Simulation summary

We ran HSE06 on a holmium-on-cesium substitution in Cs2I4O11 [P21/c, No. 14] (site multiplicity 4, Wyckoff letter e, coordinates 0.37 0.25 0.43) (remark: further charges may be stable; 4f levels left out) and found that its trap level Et − Ev (0/+2) is 2.35 eV and its trap depth Ec − Et (0/+2) is 1.98 eV.

When a nitrogen vacancy defect in AlCa3N3 [P21/c, No. 14] (site multiplicity 4, Wyckoff letter e, coordinates 0.34 0.07 0.68) is calculated with r2SCAN with HSE06 band edges, the unpaired-spin count for q = +3 is 0.00, the unpaired-spin count for q = +2 is 1, the unpaired-spin count for q = +1 is 0.00, the unpaired-spin count for q = 0 is 1 and the unpaired-spin count for q = -1 is 2.

We ran r2SCAN with HSE06 band edges on titanium at an interstitial site in monoclinic HfO2 [P21/c, No. 14] and found that its trap level Et − Ev (-2/-1) is 5.32 eV and its trap depth Ec − Et (-2/-1) is 0.37 eV.

We ran r2SCAN on the (010) surface plane of DyGa2Ni [Cmcm, No. 63] (outermost layer Dy, subsurface 2 Ga) and found that its change in distance of the outermost Dy atoms from the slab midplane on relaxation is -0.17 Å.

We ran HSE06 on the (110) surface plane of CsO12P3Th2 [C2/c, No. 15] (outermost layer O (out of PO), subsurface 2 O, Cs, P (out of PO) and O, from the bulk band edges) and found that its electron affinity is 1.58 eV.

We ran r2SCAN on the (110) surface plane of S24Ti13 [P-1, No. 2] (outermost layer 12 S, subsurface 12 Ti) and found that its vacuum work function is 5.71 eV.

We ran r2SCAN+U on the (001) surface plane of BaCaF7Fe [P2/c, No. 13] (outermost layer 3 F, subsurface Ba) and found that its site-projected magnetic moment of the outermost Fe atoms is 4.00 μB.

We ran r2SCAN with HSE06 band edges on interstitial Cd in CdZnO2 [Pna21] (remark: further charges may be stable) and found that its trap level Et − Ev (+1/+2) is 1.53 eV, its trap depth Ec − Et (+1/+2) is 0.07 eV, its trap level Et − Ev (0/+1) is 1.58 eV and its trap depth Ec − Et (0/+1) is 0.02 eV.